[DFT-r2SCAN] Ga2InSr2 (C2/m, #12): atomic volume = 28 A^3/atom
[r2SCAN+U] Cu4O(PO4)2 (P-1): mean Bader effective charge QB of Cu = 1.30 e, mean Bader effective charge QB of P = 3.87 e, mean Bader effective charge QB of O = -1.44 e
[DFT-r2SCAN] PtCoGe (P21/m, #11): Co spin moment magnitude (with SOC) = 1.51 Bohr magnetons, net spin moment μS from a spin-orbit calculation = 1.38 μB per formula unit
[DFT-r2SCAN] Sn5Co2Ce4 (C2/m, #12): average atomic basin volume of cerium from Bader analysis = 23.9 Å³, average atomic basin volume of cobalt from Bader analysis = 16.6 Å³, average atomic basin volume of tin from Bader analysis = 30.5 Å³
[r2SCAN shifted to the HSE06 gap] NaH2As3O9 (P-1): refractive index at 589 nm at 14° to the c axis = 1.70, 589 nm refractive index along an indicatrix axis inclined at 58° to b = 1.72, index of refraction at 29° to the a-axis for a wavelength of 589 nm = 1.73
[DFT-HSE06] Sr2CuNpS5 (Cmc21): computed bandgap = 0.6 eV
[DFT-r2SCAN] AgPd2Mn (I4/mmm, #139): number of electrons in occupied 3d states per Mn atom = 5.4, centroid of the occupied Mn 3d PDOS (EF = 0) = -3.14 eV, number of electrons in occupied 4d states per Pd atom = 9.5, centroid of the occupied Pd 4d PDOS (EF = 0) = -2.50 eV, number of electrons in occupied 4d states per Ag atom = 9.8, centroid of the occupied Ag 4d PDOS (EF = 0) = -4.65 eV
[DFT-r2SCAN] Rh2Zr3 (P4/mmm, #123): average atomic basin volume of zirconium from Bader analysis = 16.3 Å³, average atomic basin volume of rhodium from Bader analysis = 22.1 Å³